DFT results

Q: What does r²SCAN+rVV10 give for a neutral vacant Ga site in Sc₂Co₃Ga (R3̄m) (supercell size: 24 atoms)?
A: The DOS within ~0.4 eV of EF is 0.791 states/eV per atom, the spin polarization near EF is -29.25 %, the net spin magnetization integrated over the cell is 12.25 μ_B and the largest single-site spin moment (m_max) is 1.577 μ_B.

Q: What does DFT-PBEsol give for Ag at the Zn position in BaCaZn (P4/nmm) (1-in-8 replacement)?
A: The DOS within ~0.4 eV of EF is 0.930 states/eV per atom.